Calculated properties

UFe2Si2 (I4/mmm) / DFT-r2SCAN / electric field gradient Vzz at Fe -1.84 ×10²¹ V/m² / EFG asymmetry parameter η at the Fe site 0.00 / electric field gradient Vzz at Si 1.78 ×10²¹ V/m² / EFG asymmetry parameter η at the Si site 0.00